Calculated properties

hydrogenation of hfac* by CH3CH2OH* to hfacH* and CH3CH2O* on Ru(0001), Hhfac: hexafluoroacetylacetone (enol), hfac: hexafluoroacetylacetonate by harmonic transition-state theory on RPBE//rev-vdW-DF2 (remark: a lower minimum lies just before the saddle; no saddle was found on the path) => log10 of the forward reaction rate per site in s⁻¹ at unit coverages and 200 °C 9.8, log10 of the forward reaction rate per site in s⁻¹ at unit coverages and 300 °C 10.2, log10 of the forward reaction rate per site in s⁻¹ at unit coverages and 400 °C 10.6
elementary step Me-amd_ads + NH3_ads → HMe-amd_ads + NH2_ads on the (111) facet of Rh, HMe-amd: N,N'-dimethylacetamidine, Me-amd: N,N'-dimethylacetamidinate by harmonic transition-state theory on rev-vdW-DF2 (remark: this method missed its lab check on barriers) => log10 of the forward reaction rate per site in s⁻¹ at unit coverages and 200 °C 4.6, log10 of the forward reaction rate per site in s⁻¹ at unit coverages and 300 °C 5.6, log10 of the forward reaction rate per site in s⁻¹ at unit coverages and 400 °C 6.3, base-10 logarithm of the per-site reverse rate constant in s⁻¹ at 300 °C and unit coverages 9.8
MoO2(C2H5)Br* dissociation into MoO2Br* and C2H5* on Mo(110) by harmonic transition-state theory on optB88-vdW//rev-vdW-DF2 (remark: the same calculation in rev-vdW-DF2 missed its lab check on barriers) => log10 kf(200 °C) in s⁻¹ 7.7, log10 kf(300 °C) in s⁻¹ 8.7, log10 kf(400 °C) in s⁻¹ 9.3, base-10 logarithm of the per-site reverse rate constant in s⁻¹ at 300 °C and unit coverages 6.4
reaction Ir(C2H4)2(Cp)* + H* → Ir(C2H4)2* + CpH* on Ir(211) by harmonic transition-state theory on RPBE//rev-vdW-DF2 (remark: the path may rise further; a lower path, on which other bonds change too, may exist; only an estimate, as no saddle converged) => log10 of the forward reaction rate per site in s⁻¹ at unit coverages and 200 °C 2.9, log10 of the forward reaction rate per site in s⁻¹ at unit coverages and 300 °C 4.7, log10 of the forward reaction rate per site in s⁻¹ at unit coverages and 400 °C 6.0, base-10 logarithm of the per-site reverse rate constant in s⁻¹ at 300 °C and unit coverages -16.1